compound; space group; case; theory; result
CaWO4; P2/c; (010) surface, 11.5 Å film; DFT-HSE06; electron affinity χ 2.9 eV
rhombohedral Ti3W3Al2 intermetallic; R32; (10-10) face, 4.1 Å slab; DFT-r2SCAN; work function Φ 3.8 eV